In3AlSb4 in P4/mmm was studied in MS-B86bl, where its ΔEf equals 0.02 eV/atom.

Within optPBE-vdW, the Mn-Fe-Sn compound MnFeSn in Pnma, #62 is found to have a calculated band-gap energy of 0.00 eV.

Within PBEsol, Mg6TiO8 in Fm-3m (-1% uniaxial strain along [001]) (remark: without LO-TO splitting) is found to have a highest-frequency Γ mode without LO–TO splitting of 651 cm⁻¹.

Cu2ZnVS4 (copper zinc vanadium sulfide) in I-4, #82 was studied in PBEsol, where its ΔEf equals -0.58 eV/atom.

the Ir-Rh-Pt compound IrRh2Pt12 in I4/m, #87 (at 10 GPa) was studied in SevenNet-0 (machine-learned potential), where its cell volume per atom equals 14.9 Å³ per atom.

Cd2Hg2STe3 in P3m1 (+0.5% biaxial strain in the (0001) plane) was studied in rMS-RPBEl, where its energy relative to the unstrained structure equals 0.249 meV/atom and its average of the two in-plane principal stresses (tension taken as positive) equals 0.335 GPa.

Within PET-MAD-S 1.6 (machine-learned potential), K2ZrTaN6 (potassium zirconium tantalum nitride) in I4/mmm, #139 is found to have a cell volume per atom of 14.9 Å³ per atom.

Within PBEsol, In2HfBr2I4 in C2/m, #12 (-3% biaxial strain in the (100) plane) is found to have a reciprocal of the direction-averaged inverse hole effective mass of 0.530 mₑ, an energy relative to the unstrained structure of 7.060 meV/atom and an average of the two in-plane principal stresses (tension taken as positive) of -1.117 GPa.